Calculated properties

| crystal | space group | method | minimum direct gap minus fundamental gap from HSE06 with spin-orbit coupling [eV] | spin–orbit lowering of the HSE06 gap E_g [eV] |
|---|---|---|---|---|
| InS (indium monosulfide) | I4/mmm, #139 | HSE06 with spin-orbit coupling | 1.04 | 0.00 |
| CdBaSb2 | Pnma, #62 | HSE06 with spin-orbit coupling | 0.06 | -0.11 |
| ZnInAsSe | R3m | HSE06 with spin-orbit coupling | 0.00 | 0.14 |
| ordered BiTe0.5S2.5 | Pbam, #55 | HSE06 with spin-orbit coupling | 0.50 | 0.17 |